{"formula": "amorphous SiO2 on β-Ga2O3(010)", "case": "O atom (bonded to 4 Ga at 1.82 to 2.18 Å; 2.3 Å into the β-Ga2O3 from the interface) in a stack", "xc": "HSE06", "remark": "one small model of the interface", "IAO partial charge on O in the ground state [e]": -0.76}